Calculated properties

[DFT (r2SCAN)] Na3Pa3UN8 (sodium protactinium uranium nitride) (No. 166): mean Na Bader volume = 9.4 Å^3, mean Pa Bader volume = 17.9 Å^3, mean U Bader volume = 15.9 Å^3, mean N Bader volume = 18.3 Å^3
[r2SCAN+rVV10] Ga4SnSe7 (gallium tin selenide) (No. 31): mean Ga Bader volume = 14.3 Å^3, mean Sn Bader volume = 31.9 Å^3, mean Se Bader volume = 32.5 Å^3
[DFT (r2SCAN)] Ba2RhPd (P21/m): mean Ba Bader volume = 30.2 Å^3, mean Rh Bader volume = 32.1 Å^3, mean Pd Bader volume = 30.6 Å^3
[DFT (r2SCAN)] intermetallic GdNiAl (No. 189): mean Gd Bader volume = 17.8 Å^3, mean Ni Bader volume = 22.6 Å^3, mean Al Bader volume = 14.5 Å^3